First-principles data

rSCAN predicts that In3GaSb2 (P-3m1) has an E_f of 0.06 eV per atom.

DFT (LDA) gives monoclinic AgB2KO4 (Cm, no. 8) (remark: doubtful: it includes the strain energy of another functional's geometry) an E_f of -2.05 eV per atom.

DFT-PBEsol predicts that tetragonal RhSi2Ta2 (P4/mbm, no. 127) has an E_f of -0.66 eV per atom.

DFT (LDA) gives orthorhombic Co2CuPtTi2W2 (Fmmm, no. 69) an E_f of -0.18 eV per atom.